Computed values

Compound, Space group, Case, Theory, Remark, Phonon frequency at 50% cumulative lattice thermal conductivity [THz], Phonon MFP Λ at κ_cum/κ_L = 50% [nm]
ZnTe, F-43m, "vacancy on Zn's site, charge -2, no free-carrier scattering, 1e20 defects/cm³, 300 K, relaxation-time approximation", r2SCAN + T-matrix and Boltzmann transport, this method missed its lab check on dopants that give free carriers; the defect's scattering is probably a little low; a lower structure may have been missed; this charge state may not be the stable one, 0.89, 290
beta-gallium(III) oxide, -, "manganese at the gallium position (Mn_{Ga}), Ga(oct) site, neutral, 4 unpaired electrons, N_def = 1×10²⁰ /cm³, at 300 K, Boltzmann equation in the RTA", HSE06 (partly with r2SCAN force constants) + T-matrix and Boltzmann transport, the same calculation in r2SCAN missed its lab check; leaves out scattering by the defect's spin or reorientation, 2.2, 74
wurtzite GaN, P63mc, "Re on Ga's site, charge +2, 2 unpaired electrons, no free-carrier scattering, 1e20 defects/cm³, 300 K, relaxation-time approximation", r2SCAN + T-matrix and Boltzmann transport, this method missed its lab check on dopants that give free carriers; the defect's scattering is probably a little low; leaves out scattering by the defect's spin or reorientation, 1.8, 780
zinc-blende GaP, F-43m, "interstitial As, charge -1, no free-carrier scattering, 1e20 defects/cm³, 300 K, relaxation-time approximation", PBEsol (partly with r2SCAN force constants) + T-matrix and Boltzmann transport, "the same calculation in r2SCAN missed its lab check on dopants that give free carriers; the defect's scattering is probably a little low; from a small supercell, whose images affect the defect strongly", 1.6, 75
cubic boron phosphide, -, "nitrogen at an interstitial site (N_{i}), defects of charge -1 at 1×10²⁰ cm⁻³, 300 K, single-mode relaxation time approximation, no scattering by free electrons or holes", HSE06 (partly with r2SCAN force constants) + T-matrix and Boltzmann transport, "the same calculation in r2SCAN missed its lab check on dopants that give free carriers; may not be converged in the phonon mesh; from a small supercell, whose images affect the defect strongly; rough, as an atom is too loosely held to be harmonic", 4.1, 760
4H-SiC, P63mc, "Ir on C's site, 4H polytype, quasi-cubic (k) C site, charge -1, Ir relaxed off the site, no free-carrier scattering, 1e20 defects/cm³, 300 K, relaxation-time approximation", r2SCAN + T-matrix and Boltzmann transport, this method missed its lab check on dopants that give free carriers; the defect's scattering is probably a little low, 4.8, 120
aluminum antimonide, -, "titanium at the aluminum position (Ti_{Al}), RTA at 300 K, q = -1, S = 2/2, n_def = 1×10²⁰ cm⁻³, without phonon–carrier scattering", r2SCAN + T-matrix and Boltzmann transport, this method missed its lab check on dopants that give free carriers; the defect's scattering is probably a little low; leaves out scattering by the defect's spin or reorientation, 1.5, 230
β-silicon nitride, -, "lead at the silicon position (Pb_{Si}), charge state 0, defect concentration 1×10²⁰ cm⁻³, T = 300 K, within the RTA", PBEsol (partly with r2SCAN force constants) + T-matrix and Boltzmann transport, the same calculation in r2SCAN missed its lab check; this method makes the pure crystal's conductivity far too high, 5.9, 32
indium gallium zinc oxide, "R3m, no. 160", "cerium at the gallium position (Ce_{Ga}), single-mode RTA at T = 300 K, ordered approximant, net defect charge +1 e, 1×10²⁶ defects/m³, e-ph scattering omitted", PBEsol (partly with r2SCAN force constants) + T-matrix and Boltzmann transport, "the same calculation in r2SCAN missed its lab check on dopants that give free carriers; the defect's scattering is probably a little low; the real, disordered material conducts heat much less well", 1.3, 230
cubic diamond (carbon), -, "cobalt at a substitutional site (Co_{C}), RTA at 300 K, q = -2, S = 3/2, n_def = 1×10²⁰ cm⁻³, without phonon–carrier scattering", r2SCAN + T-matrix and Boltzmann transport, this method missed its lab check on dopants that give free carriers; leaves out scattering by the defect's spin or reorientation, 5.4, 740
gallium antimonide, -, "zinc at an interstitial site (Zn_{i}), charge state 0, defect concentration 1×10²⁰ cm⁻³, T = 300 K, within the RTA", PBEsol (partly with r2SCAN force constants) + T-matrix and Boltzmann transport, "the same calculation in r2SCAN missed its lab check; from a small supercell, whose images affect the defect strongly; the host's gap nearly or wholly closes in this functional", 0.94, 320
zinc(II) oxide, -, "carbon at an interstitial site (C_{i}), q = +1, 1 unpaired spin, defect density 1e20 cm⁻³, RTA at 300 K without phonon-carrier scattering", PBEsol (partly with r2SCAN force constants) + T-matrix and Boltzmann transport, "the same calculation in r2SCAN missed its lab check on dopants that give free carriers; the defect's scattering is probably a little low; leaves out scattering by the defect's spin or reorientation; from a small supercell, whose images affect the defect strongly; rough, as an atom is too loosely held to be harmonic", 1.7, 110
magnesia, -, "zinc at an interstitial site (Zn_{i}), charge state 0, defect concentration 1×10²⁰ cm⁻³, T = 300 K, within the RTA", r2SCAN + T-matrix and Boltzmann transport, this method missed its lab check, 5.8, 18
rutile stannic oxide, -, "sulfur at the oxygen position (S_{O}), charge state 0, defect concentration 1×10²⁰ cm⁻³, T = 300 K, within the RTA", r2SCAN + T-matrix and Boltzmann transport, this method missed its lab check, 2.6, 74